Computed values

HSE06 ΔSCF on r²SCAN geometries run on a-In–Ga–Zn–O with cation ratio In:Ga:Zn = 2:1:3, In atom (with a share of the trapped electrons; neighbours O at 2.16, 2.18, 2.23 and 2.39 Å; nearest metal Zn at 2.67 Å; 2.56 Å from the defect) at an O vacancy holding one H (charge -1; as H on metal; the missing O was bonded to 3 In; nearest metals In at 2.1 Å, In at 2.6 Å, In at 2.6 Å, Ga at 2.6 Å and Ga at 3.1 Å) (remark: not checked against measurements; a learned potential made the glass; the structure isn't a minimum in HSE06; it may ionize in a larger cell; metals trap two of the electrons, and in HSE06 such forms are almost never as stable as charge +1; without the cell's charged background, about 0.2 eV higher per unit of positive charge) finished: In 3d core-level shift (CLS) from the mean In binding energy in the pristine film = -1.04 eV
HSE06 ΔSCF on r²SCAN geometries run on amorphous In-Ga-Zn oxide (In:Ga:Zn = 4:1:1), In atom (with a share of the trapped electrons; neighbours O at 2.19, 2.21, 2.24, 2.30 and 2.42 Å; nearest metal In at 2.86 Å; 2.58 Å from the defect) at an O vacancy holding one H (charge -1; as H on metal; the missing O was bonded to 3 In; nearest metals In at 1.4 Å, In at 2.2 Å, In at 2.6 Å, In at 3.6 Å and Ga at 3.8 Å) (remark: not checked against measurements; a learned potential made the glass; metals trap two of the electrons, and in HSE06 such forms are almost never as stable as charge +1; includes a lasting rearrangement of the glass; without the cell's charged background, about 0.2 eV higher per unit of positive charge) finished: In 3d core-level shift (CLS) from the mean In binding energy in the pristine film = -0.25 eV